Calculated properties

anti-Ruddlesden-Popper Ba4Bi2O (gap: HSE06, wavelength: 589, thickness: 500) was studied in r2SCAN with spin-orbit coupling, by independent particles and with the shift to HSE06's gap, at long wavelengths, where its long-wavelength refractive index (IPA + SOC) equals 3.13 and its static-limit birefringence Δn(0) at the independent-particle level (SOC included) equals 0.224.